First-principles data

* Cu5Ni2 (space group #166), (0001)-plane biaxial strain: -2.4%: MEAM (force field) volume 11.1 Å3/atom
* MgOSSr (space group #160), at 4 gigapascals: SevenNet-0 (machine-learned potential) volume 17.2 Å3/atom
* Al3N2P (space group #156): r2SCAN meta-GGA volume 13.2 Å3/atom
* molybdenum sulfide selenide (MoSeS) (space group #187), (0001)-plane biaxial strain: -0.75%: GFN1-xTB (tight binding) (remark: doubtful: it relaxed to a cell whose proportions differ from the given one's by over 8%) volume 18.8 Å3/atom
* Bi4SSe (space group #156): DFT-LDA volume 28.7 Å3/atom
* Sn2SSe (space group Pmm2), +2% biaxial strain in the (001) plane: CHGNet 0.3.0 (machine-learned potential) volume 26.7 Å3/atom
* Al3CoNi2 (space group #11): DFT (PBE) volume 12.0 Å3/atom
* HfZrC2 (space group P4/mmm), -4.5% uniaxial strain along [100]: DFT (PBE) volume 12.5 Å3/atom